Computed values

crystal & symmetry & method & remark & result \\
\hline
AuV & No. 129 & HISS & doubtful: the cell isn't fully relaxed & magnetic moment per atom 1.33 μB per atom \\
ordered CdAs₀.₅P₁.₅ & No. 5 & DFT (PBEsol) & - & atomic volume 22.4 Å^3/atom \\
CoAuCu & P3m1 & EAM (force field) & - & lowest optical phonon frequency at Γ (imaginary shown as negative) 69.65 1/cm \\
ordered MgP₀.₅As₁.₅ & No. 36 & DFT (PBEsol) & - & lowest optical phonon frequency at Γ (imaginary shown as negative) 33.99 1/cm \\